Q: What does vdW-DF-C09 give for Ti5Co6Cu (Immm) (+3% uniaxial strain along [001])?
A: The density of states within about 0.4 eV of the Fermi energy is 0.942 states/eV per atom.

Task: estimate the HSE06 result for orthorhombic Fe5Zn2Si (Cmmm, no. 65) (remark: not the ground state).
Answer: density of states within about 0.4 eV of the Fermi energy 0.317 states/eV per atom, spin polarisation of the electronic states near the Fermi level -15.98 % and largest atomic spin magnetic moment 2.909 μ_B

Task: estimate the PBEsol result for Au2Cu (Fmmm) (I4mm order).
Answer: density of states within about 0.4 eV of the Fermi energy 0.281 states/eV per atom and ΔE relative to the I4/mmm configuration 0.000 meV atom⁻¹

Q: What does r2SCAN give for orthorhombic TaCoSe5 (Cmcm, no. 63) (in the unit cell of TaCoTe5) (remark: doubtful: the cells may be in different spin or electronic states, so their differences needn't come from the stated change)?
A: The density of states within about 0.4 eV of the Fermi energy is 0.284 states/eV per atom.

Task: estimate the r2SCAN result for orthorhombic MnAg6Pt2 (Immm, no. 71) (collinear AFM, moments changing sign from one (110) plane to the next).
Answer: density of states within about 0.4 eV of the Fermi energy 0.276 states/eV per atom and largest atomic spin magnetic moment 4.238 μ_B

Task: estimate the AM05 result for monoclinic Nb8Ni3Au (C2/m, no. 12).
Answer: density of states within about 0.4 eV of the Fermi energy 0.811 states/eV per atom

Task: estimate the PBEsol+SOC result for CoNiAgAl3 (I4/mmm) (I4/mmm order with 80% unlike pairs).
Answer: density of states within about 0.4 eV of the Fermi energy 0.491 states/eV per atom

Q: What does r2SCAN+D3(BJ) give for Ti4S5Se2Te (P3m1) (on the lattice of Mo4S5Se2Te)?
A: The density of states within about 0.4 eV of the Fermi energy is 0.458 states/eV per atom, the spin polarisation of the electronic states near the Fermi level is 14.64 % and the largest atomic spin magnetic moment is 0.495 μ_B.

Q: What does r2SCAN give for tetragonal W2Fe6SiGe3 (I4mm, no. 107) (biaxial ε_∥ = +2.4%, (001) plane)?
A: The density of states within about 0.4 eV of the Fermi energy is 0.556 states/eV per atom and the mean in-plane stress (negative in compression) is 9.488 GPa.

Q: What does PBEsol give for orthorhombic AgMnTiS4 (Imma, no. 74) (biaxial ε_∥ = -1.5%, (001) plane)?
A: The density of states within about 0.4 eV of the Fermi energy is 0.488 states/eV per atom, the largest atomic spin magnetic moment is 2.997 μ_B, the strain energy E_s is 1.934 meV atom⁻¹ and the mean in-plane stress (negative in compression) is -1.169 GPa.

Q: What does LDA give for tetragonal Ba3Ni2O6 (I4/mmm, no. 139)?
A: The density of states within about 0.4 eV of the Fermi energy is 0.743 states/eV per atom, the spin polarisation of the electronic states near the Fermi level is -5.50 % and the largest atomic spin magnetic moment is 0.465 μ_B.

Task: estimate the PBEsol result for Hf4CP (I41md).
Answer: density of states within about 0.4 eV of the Fermi energy 0.461 states/eV per atom